First-principles data

chalcopyrite MgSnAs2 [I-42d]
functional: PET-OMat-S (machine-learned potential)
mean atomic volume: 29 Å^3/atom